Calculated properties

Crystal & Symmetry & Case & observed & Theory & Remark & Bulk resistivity at room temperature [uOhm cm] \\
\hline
AgAlAu$_{2}$ & P4/mmm & at the lattice parameters of Au$_{2}$AgZn & - & DFT (r2SCAN) & - & 6.3 \\
CuInSc & F-43m & at the lattice parameters of ScZnIn & - & DFT (PBEsol) & - & 53.4 \\
PtAl7 & P-1 & - & - & DFT (r2SCAN) & - & 11.0 \\
AlCuNi$_{2}$ & P4/mmm & - & - & DFT (PBEsol) & - & 8.8 \\
Ir$_{2}$Si$_{3}$ & P-3m1 & - & - & DFT (PBEsol) & - & 19.1 \\
AsGa$_{2}$N & P3m1 & biaxial ε$_{∥}$ = -0.5%, (0001) plane & - & DFT (PBEsol) & - & 38.6 \\
Al$_{3}$CuNiPt & P3m1 & uniaxial strain ∥ [1-100]: -2.4% & - & DFT (PBEsol) & - & 10.4 \\
Ba4GeP & P4/mmm & - & - & DFT (PBEsol) & doubtful & 97.5 \\
NiSi$_{4}$Ti & P4/mmm & (100) biaxial strain, ε$_{∥}$ = +1.6%, ε$_{⊥}$ = 0 & - & DFT (PBEsol) & - & 16.6 \\
HfTa$_{2}$W$_{3}$ & P-3m1 & at the lattice parameters of TiTa$_{2}$W$_{3}$ & - & DFT (r2SCAN) & - & 16.1 \\
Al$_{3}$Ir$_{4}$W & P4/mmm & - & - & DFT (PBEsol) & - & 10.8 \\
IrGaO4 & I41md & - & - & DFT (PBEsol) & doubtful & 38.3 \\
AlRu$_{3}$Ti$_{4}$ & Pmmm & - & - & DFT (r2SCAN) & - & 31.2 \\
Ag$_{2}$Au$_{4}$Y & I4/mmm & - & - & DFT (PBEsol) & - & 23.5 \\
InRh$_{3}$ & P6$_{3}$/mmc & - & - & DFT (r2SCAN) & - & 18.3 \\
Hf$_{3}$Si & Pm-3m & - & - & DFT (PBEsol) & - & 40.4 \\
LaZrC & Pmmn & - & - & DFT (PBEsol) & - & 45.3 \\
CaGeNiSi$_{2}$ & I4mm & - & - & DFT (PBEsol) & - & 20.6 \\
LiRh & P-6m2 & - & - & DFT (r2SCAN) & - & 9.4 \\
NbPdPtRh & I-4m2 & - & - & DFT (r2SCAN) & - & 20.7 \\
MoRh & P4/mmm & - & - & DFT (PBEsol) & - & 6.3 \\
Ru2RhNiAl4 & Pmm2 & -3% uniaxial strain along [100], other dimensions held & - & DFT (r2SCAN) & - & 4.7 \\
Ge$_{2}$Ta & I4/mmm & at the lattice parameters of MoGe$_{2}$ & unstrained Ge2Ta (CrSi2 type, P6222): resistivity = 35 μΩ cm (298 K) & DFT (r2SCAN) & - & 8.1 \\
AgCu$_{3}$Pt$_{2}$ & P3m1 & - & - & DFT (PBEsol) & - & 3.3 \\
Zr4InB2Se & P-6m2 & on the lattice of Zr4InC2Se & - & DFT (PBEsol) & - & 44.2 \\
AuCu$_{6}$Zn & P4/mmm & - & - & DFT (PBEsol) & - & 3.5 \\
SrMg2InGe & I4mm & - & - & DFT (r2SCAN) & - & 16.5 \\
NbPd$_{6}$Sb & P4/mmm & - & - & DFT (PBEsol) & - & 43.6 \\
PdRuSc$_{2}$ & P4/mmm & - & - & DFT (r2SCAN) & - & 5.8 \\
PtRh$_{3}$ & P4/mmm & - & - & DFT (PBEsol) & - & 6.2 \\
Al$_{3}$Hf$_{2}$Ni & R-3m & - & - & DFT (PBEsol) & - & 35.9 \\
La3AgAl3Ge2 & P-62m & - & - & DFT (PBEsol) & - & 116.1 \\